Computed values

[DFT-HSE06] bixbyite indium(III) oxide [Ia-3], vacant In site complexed with Ga replacing In (Va_In–Ga_In), in its lowest form at each charge (remark: its two charges lie on unlike sites or axes; not checked against measurements): (-1/-3) charge transition level above the VBM at -1.5% hydrostatic volume change = 2.328 eV, Ev-referenced -1/-3 charge-state transition energy at -2% biaxial strain in the (001) plane, most favourable orientation = 2.383 eV, Ev-referenced -1/-3 charge-state transition energy at +2% biaxial strain in the (001) plane, most favourable orientation = 2.148 eV, (-1/-3) charge transition level above the VBM at -1% strain under uniaxial stress along [110], most favorable defect orientation = 2.286 eV, (-1/-3) charge transition level above the VBM at +1% strain under uniaxial stress along [110], most favorable defect orientation = 2.223 eV
[DFT-HSE06] m-hafnia, vacant O site complexed with Lu replacing Hf (Va_O–Lu_Hf), in its lowest form at each charge (remark: the supercell may bias an open shell's anisotropy; its two charges lie on unlike sites or axes; not checked against measurements): (0/-1) charge transition level above the VBM at -1.5% hydrostatic volume change = 4.547 eV, (0/-1) charge transition level above the VBM at +1.5% hydrostatic volume change = 4.501 eV, Fermi level above EV at which the stable charge state changes between 0 and -1, with -2% biaxial strain in the (001) plane = 4.695 eV, Fermi level above EV at which the stable charge state changes between 0 and -1, with +2% biaxial strain in the (001) plane = 4.391 eV, (0/-1) charge transition level above the VBM at -1% strain under uniaxial stress along [100] = 4.565 eV, (0/-1) charge transition level above the VBM at +1% strain under uniaxial stress along [100] = 4.480 eV